ωB97X-D3(BJ) run on the reactant complex of the gas-phase addition MoO2I2 + CH3OH → Mo(OHCH2O)(OH)I2, singlet finished: entropy change from the isolated reactants at 298 K and 1 bar = -155.3 J/(mol K), d(Mo–O) of the additional bond between the reactants = 2.30 Å, bond order (Mayer) of the additional Mo···O bonding interaction between the reactants = 0.29, Hirshfeld partial charge summed over the first reactant's atoms = -0.20 e